* bare W(110), reaction [C4H7O]* + MoOCl4 → Cl* + [C4H7O]MoOCl3* at a full inhibitor layer of butanal (bound by butanal → C4H7O* + ½ H2; 4.0 per nm²), 1.48 nm² cell: rev-vdW-DF2//r2SCAN+rVV10 (remark: not checked against measurements; the top may be a constrained point on the way into the layer) transition-state energy relative to the separated reactants -0.78 eV
* methyl-terminated amorphous SiO2 with residual OH (2.8 Si-CH3 and 1.4 OH per nm²), a model of SiOCH, reaction [C2H3O2]* + Ta(NMe2)5 → NMe2* + [C2H3O2]Ta(NMe2)4 (Ta(NMe2)5 = pentakis(dimethylamido)tantalum) at a full inhibitor layer of acetic acid (bound by AcOH + OH* → C2H3O2* + H2O; 0.7 per nm²), 1.45 nm² cell: r2SCAN+rVV10 (remark: not checked against measurements; one patch of a glass that a learned potential made; the slab may have a lower form) transition-state energy relative to the separated reactants 1.42 eV, reaction barrier from the adsorbed state 2.06 eV, reaction energy from the separated reactants to the adsorbed products -1.65 eV, reaction energy to the fully separated products, referenced to the separated reactants -0.79 eV
* amorphous HfO2 with 6.7 OH per nm², reaction O-H* + HfCp(OMe)3 → O-Hf(C5H5)(OMe)2* + MeOH (HfCp(OMe)3 = (cyclopentadienyl)trimethoxohafnium) at a full inhibitor layer of bis(dimethylamino)dimethylsilane (bound by SiMe2(NMe2)2 + H* → SiC4H12N* + C2H7N; 1.7 per nm²), less one molecule per cell,, 1.19 nm² cell: ωB97M-V//r2SCAN+rVV10 (remark: not checked against measurements; one patch of a glass that a learned potential made) transition-state energy relative to the separated reactants -1.72 eV, reaction barrier from the adsorbed state 0.51 eV, change in transition-state energy due to the inhibitor (inhibited − uninhibited, most favorable site on each) 0.34 eV, reaction energy from the separated reactants to the adsorbed products -1.76 eV, reaction energy to the fully separated products, referenced to the separated reactants -1.73 eV
* OH-terminated amorphous Al2O3 (7.2 OH nm⁻²), reaction [C2H3O2]* + Mo(MeCp)(CO)2(NO) → [C2H3O2]Mo(MeCp)(CO)(NO)* + CO (Mo(MeCp)(CO)2(NO) = dicarbonyl(methylcyclopentadienyl)(nitrosyl)molybdenum) at a full inhibitor layer of acetic acid (bound by AcOH + OH* → C2H3O2* + H2O; 5.4 per nm²), 1.11 nm² cell: ωB97M-V//r2SCAN+rVV10 (remark: not checked against measurements; from a constrained structure, not a true saddle; one patch of a glass that a learned potential made; the reference layer relaxed to a lower form; the slab has a lower form) transition-state energy relative to the separated reactants 0.78 eV, reaction barrier from the adsorbed state 1.54 eV
* amorphous Si3N4 with 4.3 NH2 and 4.3 NH per nm², reaction N-H* + HfCp(NMe2)3 → N-Hf(C5H5)(NMe2)2* + HNMe2 (HfCp(NMe2)3 = (cyclopentadienyl)tris(dimethylamido)hafnium) at a full inhibitor layer of trichloro(propyl)silane (bound by Si(nPr)Cl3 + H* → SiC3H7Cl2* + HCl; 2.6 per nm²), 1.16 nm² cell: r2SCAN+rVV10 (remark: not checked against measurements; from a constrained structure, not a true saddle; its edge-sharing tetrahedra may be unusually reactive; one patch of a glass that a learned potential made; the slab has a lower form) transition-state energy relative to the separated reactants 2.64 eV, reaction barrier from the adsorbed state 3.43 eV, change in transition-state energy due to the inhibitor (inhibited − uninhibited, most favorable site on each) 3.12 eV
* bare TiN(100) slab, reaction RuO4 → RuO3* + O* at a full inhibitor layer of benzotriazole (bound by benzotriazole → C6H4N3* + ½ H2; 5.0 per nm²), less one molecule per cell,, 1.78 nm² cell: r2SCAN+rVV10 (remark: not checked against measurements; the top may be a constrained point on the way into the layer) transition-state energy relative to the separated reactants 0.15 eV, change in transition-state energy due to the inhibitor (inhibited − uninhibited, most favorable site on each) 7.13 eV
* Si(111) with every top Si atom bearing a single H, etch step (*Si)3SiBr + Br(g) → (*Si)2SiBr2 + *Si• (Br• breaking the Si-Si back bond), 1.15 nm² cell: RPBE//r2SCAN+rVV10 (remark: r2SCAN+rVV10 missed its lab check on barriers; a barrierless path may exist; its electronic state is in doubt; semilocal DFT tends to lower or remove radicals' barriers; the etchant has already bound at the start; the saddle may be that of another motion; without the halogen atom's spin-orbit coupling) transition-state energy relative to the separated reactants 0.08 eV
* amorphous WO3 surface bearing 4.1 OH groups per square nanometer, a model of the native oxide on W metal, reaction [C4H9S]* + MoO2Cl2 → Cl* + [C4H9S]MoO2Cl at a full inhibitor layer of butanethiol (bound by BuSH + OH* → C4H9S* + H2O; 4.1 per nm²), less one molecule per cell,, 1.46 nm² cell: rev-vdW-DF2//r2SCAN+rVV10 (remark: not checked against measurements; from a constrained structure, not a true saddle; one patch of a glass that a learned potential made) transition-state energy relative to the separated reactants 0.41 eV, reaction barrier from the adsorbed state 1.15 eV
* Ru(0001) (clean surface), reaction Ru(tmm)(CO)3 → Ru(tmm)(CO)2* + CO* (Ru(tmm)(CO)3 = tricarbonyl(trimethylenemethane)ruthenium) at a full inhibitor layer of butanal (bound by butanal → C4H7O* + ½ H2; 3.8 per nm²), less one molecule per cell,, 1.57 nm² cell: rev-vdW-DF2//r2SCAN+rVV10 (remark: not checked against measurements; the inhibitors move aside, over an unknown barrier; the top may be a constrained point on the way into the layer) transition-state energy relative to the separated reactants 0.31 eV, change in transition-state energy due to the inhibitor (inhibited − uninhibited, most favorable site on each) 3.64 eV
* hydrogenated amorphous silicon carbon nitride (SiCN:H) with 39 at.% H (model composition Si36N22C28H54), reaction Si-CH3 + NH3 → Si-NH2 + CH4 of one molecule with one Si-CH3 bond, at one 1.85 Å bond picked for a low product, with the attacked Si bonded to 2 N and 2 C, and the leaving C to 3 H and 1 Si at angles of 108°, 110° and 114° to the bond: PBE0-D3(BJ) on r2SCAN+rVV10 geometries (remark: barely checked against measurements; the glass is a bond-switching model; probably about 0.2 eV too low, to judge by coupled cluster on molecules) TS energy (relative to the isolated molecule and bare glass) 3.36 eV, activation energy relative to the molecule's lowest-energy state next to the bond 3.68 eV
* Co(0001) (clean surface), reaction Ru(EtCp)2 → C14H17Ru* + H* (by C-H scission; Ru(EtCp)2 = bis(ethylcyclopentadienyl)ruthenium) at a full inhibitor layer of bis(dimethylamino)dimethylsilane (bound by SiMe2(NMe2)2 → SiC6H17N2* + ½ H2; 0.7 per nm²), 1.47 nm² cell: rev-vdW-DF2//r2SCAN+rVV10 (remark: not checked against measurements; the inhibitors move aside, over an unknown barrier) transition-state energy relative to the separated reactants -0.61 eV, change in transition-state energy due to the inhibitor (inhibited − uninhibited, most favorable site on each) -0.23 eV
* amorphous Si28B24N54C8H10 cell representing SiBCN with 8 at.% H, reaction B-C + NH3 → B-NH2 + H-C of one molecule with one B-C bond, at one 1.62 Å bond picked as typical, with the attacked B bonded to 2 N and 1 C, and the leaving C to 3 B and 1 Si at angles of 104°, 113° and 133° to the bond: r2SCAN+rVV10 (remark: barely checked against measurements; the glass is a bond-switching model; this glass's gap and easiest reactions may be those of defects; probably about 0.2 eV too low, to judge by coupled cluster on molecules) TS energy (relative to the isolated molecule and bare glass) 2.02 eV
* OH-terminated amorphous Ta2O5 (4.7 OH nm⁻²), reaction O-H* + MoCl5 → O-MoCl4* + HCl at a full inhibitor layer of (dimethylamino)trimethylsilane (bound by SiMe3(NMe2) + H* → SiC3H9* + C2H7N; 3.9 per nm²), less one molecule per cell,, 1.27 nm² cell: HSE06-D3(BJ)//r2SCAN+rVV10 (remark: not checked against measurements; from a constrained structure, not a true saddle; one patch of a glass that a learned potential made; the slab has a lower form; the true top may be higher) transition-state energy relative to the separated reactants 0.72 eV, reaction barrier from the adsorbed state 1.40 eV, change in transition-state energy due to the inhibitor (inhibited − uninhibited, most favorable site on each) 3.17 eV
* amorphous Si40O40N18C10H14 cell representing SiOCN with 11 at.% H, reaction Si-O + HF → Si-F + H-O of one molecule with one Si-O bond, at one 1.62 Å bond picked as typical, with the attacked Si bonded to 3 O and 1 N, and the leaving O to 2 Si at an angle of 120° to the bond: r2SCAN on r2SCAN+rVV10 geometries (remark: barely checked against measurements; the glass is a bond-switching model; probably about 0.2 eV too low, to judge by coupled cluster on molecules; the attacked bond doesn't fully break; a higher saddle may lie on the way) TS energy (relative to the isolated molecule and bare glass) 1.22 eV, activation energy relative to the molecule's lowest-energy state next to the bond 1.59 eV
* organosilicate glass (SiCOH) with CH3/Si = 1/3 (Si30C10O55H30 model), reaction Si-CH3 + HCl → Si-Cl + CH4 of one molecule with one Si-CH3 bond, at one 1.84 Å bond picked for a low transition state, with the attacked Si bonded to 3 O and 1 C, and the leaving C to 3 H and 1 Si at angles of 110°, 111° and 112° to the bond: r2SCAN on r2SCAN+rVV10 geometries (remark: barely checked against measurements; the glass is a bond-switching model; probably about 0.2 eV too low, to judge by coupled cluster on molecules) TS energy (relative to the isolated molecule and bare glass) 1.81 eV, activation energy relative to the molecule's lowest-energy state next to the bond 2.01 eV
* Mo(110) (clean surface), reaction GaCl3 → GaCl2* + Cl* at a full inhibitor layer of butanethiol (bound by BuSH → C4H9S* + ½ H2; 5.9 per nm²), 1.54 nm² cell: optB88-vdW//r2SCAN+rVV10 (remark: not checked against measurements; other bonds change too; the inhibitors move aside, over an unknown barrier; the top may be a constrained point on the way into the layer) transition-state energy relative to the separated reactants 1.16 eV